Simulation summary

Calculations on the reaction [C4H10N]* + MoCl5 → Cl* + [C4H10N]MoCl4 at a full inhibitor layer of butylamine (bound by BuNH2 → C4H10N* + ½ H2; 6.1 per nm²) on W(110) (clean surface) (10 Pa gas pressure, 1.48 nm² cell) with transition-state theory on rev-vdW-DF2//r2SCAN+rVV10 (remark: not checked against measurements; each molecule is taken to wait as the bound ion; from a constrained structure, not a true saddle; other bonds change too; the top may be a constrained point on the way into the layer; with estimated vibrations) yield a log10 of the reverse rate constant in s⁻¹ (400 °C) of 5.3.
With transition-state theory on r2SCAN+rVV10, we obtain for the reaction RuO4 → RuO3* + O* at a full inhibitor layer of methanethiol (bound by MeSH → CH3S* + ½ H2; 6.1 per nm²) on Cu(111) (clean surface) (10 Pa gas pressure, 1.48 nm² cell) (remark: not checked against measurements; with estimated vibrations) a log10 of the reverse rate constant in s⁻¹ (250 °C) of 4.6 and a log10 of the reaction probability per collision (250 °C) of 0.0.